Computed values

With r2SCAN+rVV10, we obtain for CsTi3PbBi3 (space group R-3m) a V/N of 28.3 Å³ per atom.